DFT results

| Crystal | Space group | Case | Theory | Remark | Surface formation energy [J/m^2] |
|---|---|---|---|---|---|
| LuWO4Cl | P-1 | (1-10) surface | r2SCAN | perhaps lowered by a distortion | 0.53 |